* Ba2LaFeO6 (Fm-3m): PBEsol+SOC (remark: not the ground state) max. atomic spin moment ms 2.387 Bohr magnetons, largest single-atom μ_orb (magnitude) 0.005 Bohr magnetons
* ScMnF5 (No. 15): TASK max. atomic spin moment ms 4.704 Bohr magnetons
* Li3UO4 (I4/mmm), (100) surface, 4.4 Å film: PBEsol max. atomic spin moment ms 0.786 Bohr magnetons
* MnFeNiGa (No. 216), mercury substituting for gallium (Hg_Ga), 1 in every 8 substituted: BEEF-vdW max. atomic spin moment ms 2.950 Bohr magnetons